First-principles data

The (010) surface of NiB in Cmcm (ending in Ni over B) was studied in DFT-r2SCAN, where its γ_surf equals 1.96 J m-2.

Within DFT-HSE06, the (012) surface plane of C9H10AgNO2 in P21 (top layer H (out of CNH3), then CH2 (out of Ag2C3H2), a half-occupied layer of C, 2 C, CH3 (out of CH4), CH, 2 H (out of CH2), O, 2 H, CNH2 (out of CNH3) and CH, from the bulk band edges) is found to have an ionization potential (IP) of 6.09 eV.

Ba2CoF6 in I4/mmm was studied in r2SCAN+U, where its E_hull equals 7 meV per atom and its density equals 5.46 g/cm3.

Within DFT-r2SCAN, the (010) surface plane of As2 Cr1 Ni1 in Pnnm (top layer 2 As, then Cr2Ni2, 2 As, 2 As and Ni and, on the other side, top layer 2 As, then Cr2Ni) is found to have an avg. surface energy γs of 0.89 J m-2 and an average of the principal surface stresses (mean of both faces, tension positive) of 0.3 N/m.

A random solid solution of Sr2Co0.75Ca0.25WO6 in P-1 was studied in r2SCAN+U, where its average volume per atom equals 12.8 Å³ per atom.

BeGaI3 in Ama2 was studied in r2SCAN+rVV10, where its E_hull equals 88 meV per atom, its cohesive energy equals 2.71 eV per atom, its density equals 4.40 g/cm3 and its formation energy E_f calculated with spin–orbit coupling (SOC) equals -0.435 eV per atom.

Within r2SCAN with HSE06 band edges, Si on Se's site in Ag2SiSe3 in P21/c (site 4e at 0.34 0.18 0.02, in the growth that favours it most) is found to have an E_f(q = -2, EF = E_VBM) of 4.72 eV.

Within r2SCAN with HSE06 band edges, Li on the Zn site (Li_Zn) in Hg1 S2 Zn1 in Pmn21 (at the chemical potential limit most favorable to the defect) is found to have an E_form (EF at midgap) of 0.02 eV.

A Ru-site vacancy (V_Ru) in Bi1 Ru1 Se1 in P21/c was studied in r2SCAN with HSE06 band edges (remark: further charges may be stable), where its ZPL for capture of a valence-band hole (initial charge state 0) equals 0.49 eV, its dFC (hole capture, initial charge state 0) equals 0.05 eV, its PL peak position for radiative hole capture by the 0 charge state equals 0.44 eV and its luminescence band width at 300 K for capture of a hole by the defect with charge 0 equals 0.12 eV.

Within DFT-r2SCAN, the (100) surface plane of Ca3 Ga4 Ge2 in C2/m (top layer Ga, then Ga and, on the other side, top layer Ca, then Ge) is found to have an avg. surface energy γs of 0.96 J m-2 and an average of the principal surface stresses (mean of both faces, tension positive) of 0.1 N/m.

A neutral S-site vacancy (V_S) in Ge1 S1 Se1 in P21/c (S-rich limit) was studied in r2SCAN+rVV10, where its unrelaxed E_form equals 2.28 eV and its ΔM_net equals 0.0 μB.

Dilute-limit Mn incorporation in Al2 Pd5 Y1 in I4/mmm was studied in DFT-r2SCAN (remark: it replaces Al; with a chemical potential of -1.57 eV for the replaced atom), where its dissolution energy from the elemental solute equals -0.37 eV.

Within r2SCAN+rVV10, the (11-20) surface plane of Ac1 Cl3 in P63/m (top layer Cl, then Cl) is found to have an ESS − EV (filled surface states) of 0.25 eV and a mean tensile surface stress (τ11 + τ22)/2 of 0.7 N/m.

Within DFT-HSE06, Ag on Zn's site in zinc-blende ZnS in F-43m (remark: shallow levels aren't counted) is found to have a highest stable q of 1 e and a lowest stable charge state q_min of -1 e.

Within DFT-r2SCAN, the (31-42) surface plane of B6 Ga1 O18 Sc1 Sr6 in R-3 (top layer SrO (out of Sr2B3O4), then a half-occupied layer of O, a half-occupied layer of O, SrB3O3 (out of Sr2B3O4) and SrO) is found to have an ESS − EV (filled surface states) of 1.15 eV, an energy of the lowest unoccupied surface state below the CBM of 0.67 eV and a mean tensile surface stress (τ11 + τ22)/2 of 0.2 N/m.

Within DFT-HSE06, an O-site vacancy (V_O) in K2Zn(H2P2O7)2·2H2O in P-1 (atomic position 2i: 0.05, 0.21, 0.77) (remark: further charges may be stable) is found to have an ε(2+/0) − Ev of 2.95 eV and an Ec − ε(2+/0) of 4.18 eV.